Formula  Case  Theory  Result
gas-phase protonolysis TS for MoOCl₃ + HCOOH → MoO(HCOO)Cl₂ + HCl  reaction path with 2S+1 = 2  ωB97X-D3(BJ)  absolute frequency of the imaginary mode 194 cm^-1; Hirshfeld group charge Q of the atoms originating from the first reactant 0.08 e; summed atomic spin populations Σρ_spin of the reactant 1 fragment 0.96
transition state for the protolysis reaction ReCl₅ + HN(CH₃)₂ → Re(N(CH₃)₂)Cl₄ + HCl in the gas phase  triplet PES  ωB97X-D3(BJ)  absolute frequency of the imaginary mode 985 cm^-1; Hirshfeld group charge Q of the atoms originating from the first reactant -0.16 e; summed atomic spin populations Σρ_spin of the reactant 1 fragment 1.99
first transition state in the aqueous cleavage of the Zn-O bond of Zn(OH)(H2O)2-OZn(OH)(H2O)2 (a cluster model of an oxide of In, Ga, Zn or Sn, such as IGZO or ITO) by HF  3 further explicit waters, etchant at 1 mol/L, a path on which the metal first binds the new group; at this point: Zn-F forms  B3LYP-D4/C-PCM  imaginary-mode frequency νi (magnitude) 89 cm^-1
abstraction TS for BCl₃(g) + GeH₃(g) → BCl₂(g) + GeH₃Cl(g)  reaction path with 2S+1 = 2  ωB97X-D3(BJ)  absolute frequency of the imaginary mode 198 cm^-1; length of the additional B-Ge bond between the two reactants 2.66 angstrom; Mayer bond order (MBO) of the additional B–Ge bond linking the reactants 0.28; Hirshfeld group charge Q of the atoms originating from the first reactant -0.18 e; summed atomic spin populations Σρ_spin of the reactant 1 fragment 0.82
transition state of the gas-phase silylation Pt(CH3)2(cod) + SiH2Cl2 → Pt(SiHCl2)(CH3)(cod) + CH4  singlet path, step 2 of 2; cod: 1,5-cyclooctadiene  ωB97X-D3(BJ)  absolute frequency of the imaginary mode 917 cm^-1; length of the additional Pt-H bond between the two reactants 1.60 angstrom; Mayer bond order (MBO) of the additional Pt–H bond linking the reactants 0.58; length of the additional C-Si bond between the two reactants 2.78 angstrom; Mayer bond order (MBO) of the additional C–Si bond linking the reactants 0.12; Hirshfeld group charge Q of the atoms originating from the first reactant 0.23 e
transition structure for Mo(NH₂)₂I₄ formation from MoI₄ and N₂H₄ by gas-phase oxidative addition  triplet PES, step 2/2  ωB97X-D3(BJ)  absolute frequency of the imaginary mode 984 cm^-1; Hirshfeld group charge Q of the atoms originating from the first reactant -0.15 e; summed atomic spin populations Σρ_spin of the reactant 1 fragment 1.41
the transition state of the gas-phase reaction Ru(C2H5)Cp(CO)2 + Si(OH)3(Si(OH)3) → Ru(Si(OH)3)(C2H5)(CO)2 + Si(OH)3(cyclo[CHCHCHCHCH])  singlet path, step 1 of 2; second reactant: a molecular model of an oxygen vacancy, which is an Si-Si bond; surface modeled: silica  ωB97X-D3(BJ)  absolute frequency of the imaginary mode 143 cm^-1; length of the additional Ru-Si bond between the two reactants 2.81 angstrom; Mayer bond order (MBO) of the additional Ru–Si bond linking the reactants 0.30; Hirshfeld group charge Q of the atoms originating from the first reactant 0.11 e
NbI₅ + SiH(CH₃)₃ → NbHI₄ + SiI(CH₃)₃ ligand-exchange transition state in the gas phase  singlet reaction channel  ωB97X-D3(BJ)  absolute frequency of the imaginary mode 152 cm^-1; length of the additional Nb-Si bond between the two reactants 3.45 angstrom; Mayer bond order (MBO) of the additional Nb–Si bond linking the reactants 0.16; Hirshfeld group charge Q of the atoms originating from the first reactant -0.06 e
transition state of the gas-phase protolysis NiCl2 + CH3C(O)OH → Ni(CH3C(O)O)Cl + HCl  triplet PES  ωB97X-D3(BJ)  absolute frequency of the imaginary mode 662 cm^-1; Hirshfeld group charge Q of the atoms originating from the first reactant -0.01 e; summed atomic spin populations Σρ_spin of the reactant 1 fragment 1.89
transition state of the gas-phase reaction Ru(cyclo[CHCHCHCHN])(EtCp) + Si(OH)3(Si(OH)3) → Ru(cyclo[CHCHCHCHN])(Si(OH)3) + Si(OH)3(cyclo[C(CH2CH3)CHCHCHCH])  singlet path, step 1 of 2; second reactant: a molecular model of an oxygen vacancy, which is an Si-Si bond; surface modeled: silica  ωB97X-D3(BJ)  absolute frequency of the imaginary mode 188 cm^-1; length of the additional Ru-Si bond between the two reactants 2.94 angstrom; Mayer bond order (MBO) of the additional Ru–Si bond linking the reactants 0.25; Hirshfeld group charge Q of the atoms originating from the first reactant 0.21 e